DFT results

| Crystal | Space group | System | Functional | Remark | Result |
|---|---|---|---|---|---|
| BaCu2P4 | Fddd | hole carriers | HSE06 + spin-orbit coupling | - | Seebeck coefficient at 900 K (doping 1e+18 per cm³) -2 μV/K; Seebeck coefficient at 900 K (doping 1e+19 per cm³) 0 μV/K; Seebeck coefficient at 900 K (doping 1e+20 per cm³) 25 μV/K; Seebeck coefficient at 900 K (doping 1e+21 per cm³) 74 μV/K |
| KNa2BN2 | I4/mmm | hole carriers | HSE06 + spin-orbit coupling | - | Seebeck coefficient at 900 K (doping 1e+18 per cm³) 851 μV/K; Seebeck coefficient at 900 K (doping 1e+19 per cm³) 653 μV/K; Seebeck coefficient at 900 K (doping 1e+20 per cm³) 454 μV/K; Seebeck coefficient at 900 K (doping 1e+21 per cm³) 256 μV/K |
| Sr3(BO3)As | P63/mmc | electrons | HSE06 + spin-orbit coupling | - | Seebeck coefficient at 900 K (doping 1e+18 per cm³) -519 μV/K; Seebeck coefficient at 900 K (doping 1e+19 per cm³) -328 μV/K; Seebeck coefficient at 900 K (doping 1e+20 per cm³) -182 μV/K; Seebeck coefficient at 900 K (doping 1e+21 per cm³) -116 μV/K |
| BaSrBiSbO6 | R3 | hole carriers | HSE06 + spin-orbit coupling | - | Seebeck coefficient at 900 K (doping 1e+18 per cm³) 744 μV/K; Seebeck coefficient at 900 K (doping 1e+19 per cm³) 546 μV/K; Seebeck coefficient at 900 K (doping 1e+20 per cm³) 348 μV/K; Seebeck coefficient at 900 K (doping 1e+21 per cm³) 150 μV/K |
| alpha-gallium(III) phosphate | P3_121 | hole carriers | r²SCAN + spin-orbit coupling | The holes are so heavy that they may hop rather than move in bands, which the calculation assumes | Seebeck coefficient at 900 K (doping 1e+18 per cm³) 895 μV/K; Seebeck coefficient at 900 K (doping 1e+19 per cm³) 697 μV/K; Seebeck coefficient at 900 K (doping 1e+20 per cm³) 498 μV/K; Seebeck coefficient at 900 K (doping 1e+21 per cm³) 300 μV/K |
| SrGeSe2 | Pmc21 | electrons | r²SCAN + spin-orbit coupling | The undoped crystal's own electrons and holes change the coefficient by 10 μV/K or more up to 10¹⁸ per cm³ at 900 K, and the second set's often at heavier doping and lower temperature too. Those values hang on the gap, and on giving electrons and holes the same relaxation time. r2SCAN usually makes a gap too narrow. HSE06 gives these bands a gap of 1.07 eV | Seebeck coefficient at 900 K (doping 1e+18 per cm³) -474 μV/K; Seebeck coefficient at 900 K (doping 1e+19 per cm³) -328 μV/K; Seebeck coefficient at 900 K (doping 1e+20 per cm³) -154 μV/K |
| MgCd3O4 | P-43m | electrons | r²SCAN + spin-orbit coupling | The undoped crystal's own electrons and holes change the coefficient by 10 μV/K or more up to 10¹⁸ per cm³ at 900 K, and the second set's often at heavier doping and lower temperature too. Those values hang on the gap, and on giving electrons and holes the same relaxation time. r2SCAN usually makes a gap too narrow. HSE06 gives these bands a gap of 1.83 eV | Seebeck coefficient at 900 K (doping 1e+18 per cm³) -363 μV/K; Seebeck coefficient at 900 K (doping 1e+19 per cm³) -238 μV/K; Seebeck coefficient at 900 K (doping 1e+20 per cm³) -93 μV/K |
| BaTiV2O8 | P-3m1 | hole carriers | HSE06 + spin-orbit coupling | - | Seebeck coefficient at 900 K (doping 1e+18 per cm³) 753 μV/K; Seebeck coefficient at 900 K (doping 1e+19 per cm³) 554 μV/K; Seebeck coefficient at 900 K (doping 1e+20 per cm³) 357 μV/K; Seebeck coefficient at 900 K (doping 1e+21 per cm³) 175 μV/K |
| CuCd2GaS4 | Cm | holes | HSE06 + spin-orbit coupling | - | Seebeck coefficient at 900 K (doping 1e+18 per cm³) 694 μV/K; Seebeck coefficient at 900 K (doping 1e+19 per cm³) 517 μV/K; Seebeck coefficient at 900 K (doping 1e+20 per cm³) 321 μV/K; Seebeck coefficient at 900 K (doping 1e+21 per cm³) 142 μV/K |
| hexagonal perovskite Ba5Ta4O15 | - | electrons as charge carriers | r²SCAN + spin-orbit coupling | - | Seebeck coefficient at 900 K (doping 1e+18 per cm³) -712 μV/K; Seebeck coefficient at 900 K (doping 1e+19 per cm³) -514 μV/K; Seebeck coefficient at 900 K (doping 1e+20 per cm³) -320 μV/K; Seebeck coefficient at 900 K (doping 1e+21 per cm³) -152 μV/K |
| ZnInAlO4 | Cmcm | electrons as charge carriers | r²SCAN + spin-orbit coupling | - | Seebeck coefficient at 900 K (doping 1e+18 per cm³) -476 μV/K; Seebeck coefficient at 900 K (doping 1e+19 per cm³) -281 μV/K; Seebeck coefficient at 900 K (doping 1e+20 per cm³) -113 μV/K |
| C7H2Ag2O6 | C2/c | hole carriers | r²SCAN + spin-orbit coupling | - | Seebeck coefficient at 900 K (doping 1e+18 per cm³) 756 μV/K; Seebeck coefficient at 900 K (doping 1e+19 per cm³) 558 μV/K; Seebeck coefficient at 900 K (doping 1e+20 per cm³) 361 μV/K; Seebeck coefficient at 900 K (doping 1e+21 per cm³) 169 μV/K |
| tetragonal dizinc titanate | - | hole carriers | r²SCAN + spin-orbit coupling | - | Seebeck coefficient at 900 K (doping 1e+18 per cm³) 826 μV/K; Seebeck coefficient at 900 K (doping 1e+19 per cm³) 628 μV/K; Seebeck coefficient at 900 K (doping 1e+20 per cm³) 430 μV/K; Seebeck coefficient at 900 K (doping 1e+21 per cm³) 232 μV/K |
| Cd4ZnTe5 | R3m | hole carriers | HSE06 + spin-orbit coupling | - | Seebeck coefficient at 900 K (doping 1e+18 per cm³) 604 μV/K; Seebeck coefficient at 900 K (doping 1e+19 per cm³) 407 μV/K; Seebeck coefficient at 900 K (doping 1e+20 per cm³) 221 μV/K; Seebeck coefficient at 900 K (doping 1e+21 per cm³) 83 μV/K |
| LaRh3Si2 | P6/mmm | electrons as charge carriers | r²SCAN + spin-orbit coupling | The undoped crystal's own electrons and holes change the coefficient by 10 μV/K or more up to 10²¹ per cm³ at 300 K, up to 10²¹ at 600 K and up to 10²¹ at 900 K, and the second set's often at heavier doping and lower temperature too. Those values, of which some even have their sign reversed, hang on the overlap, and on giving electrons and holes the same relaxation time | Seebeck coefficient at 900 K (doping 1e+18 per cm³) -2 μV/K; Seebeck coefficient at 900 K (doping 1e+19 per cm³) -2 μV/K; Seebeck coefficient at 900 K (doping 1e+20 per cm³) -3 μV/K; Seebeck coefficient at 900 K (doping 1e+21 per cm³) -5 μV/K |
| Rb3VO(CO3)(O2)2 | Cm | holes | r²SCAN + spin-orbit coupling | The holes are so heavy that they may hop rather than move in bands, which the calculation assumes | Seebeck coefficient at 900 K (doping 1e+18 per cm³) 800 μV/K; Seebeck coefficient at 900 K (doping 1e+19 per cm³) 601 μV/K; Seebeck coefficient at 900 K (doping 1e+20 per cm³) 402 μV/K; Seebeck coefficient at 900 K (doping 1e+21 per cm³) 198 μV/K |